[PBEsol] CaMgLaAg (space group #99): resistivity at 300 K = 48.8 μΩ cm
[PET-OMAD-S (machine-learned potential)] Mg3N2 (space group P63/mmc) (remark: without LO-TO splitting): highest zone-center phonon frequency = 664 cm⁻¹
[HSE06] KNaCd2As2 (space group P4mm): theoretical band gap = 0.54 eV
[r²SCAN+rVV10+SOC] SrGe4Se2S3 (space group #71): formation energy = -0.58 eV per atom
[r²SCAN] CuHg2InSe4 (space group Cm): formation energy = -0.39 eV per atom
[MVS] CoCu2In2 (space group #156) (remark: doubtful): net magnetic moment = 0.26 μB per atom
[HSE06] Bi2O2Se (space group I4/mmm), +1.5% uniaxial strain along [001], other dimensions held: theoretical smallest direct gap = 2.231 eV
[r²SCAN] Li2PtSb (space group #216): density of states within about 0.2 eV of the Fermi level = 0.292 states/eV per atom, mean Fermi velocity = 8.543 10⁵ m/s
[PBEsol] L12 ZrRh3 (space group Pm-3m): density = 11.15 g/cm³, mean distance to the nearest neighbour = 2.761 Å, lattice constant a = 3.905 Å, mean distance from the Rh site to its 12 nearest neighbours = 2.761 Å [experiment: a = 3.928 Å (Cu3Au-type, zirconium-rich limit of homogeneity range)]
[PET-OMat-S (machine-learned potential)] A15 Mo3Ge (space group Pm-3n): formation energy = -0.16 eV per atom [experiment: formation enthalpy -21 kJ/mol]
[vdW-DF2] CsInS2 (space group #166): bulk modulus = 37 GPa
[PET-MAD-S 1.6 (machine-learned potential)] HfAu4Al (space group #65): bulk modulus = 139 GPa
[PBEsol] Ti2PdAl3 (space group #166): lowest optical phonon at the zone centre (negative if imaginary) = 106.0 cm⁻¹
[MACE-MPA-0 (machine-learned potential)] BaSrAsI (space group #160), (11-20) plane strained biaxially by -1.6%: lowest optical phonon at the zone centre (negative if imaginary) = 54.98 cm⁻¹
[LDA] ZrMn2O6 (space group #162) (remark: not the ground state): net magnetic moment = 0.67 μB per atom
[r²SCAN+rVV10] HfVS2Se2 (space group #12): mean distance from the V site to its 6 nearest neighbours = 2.493 Å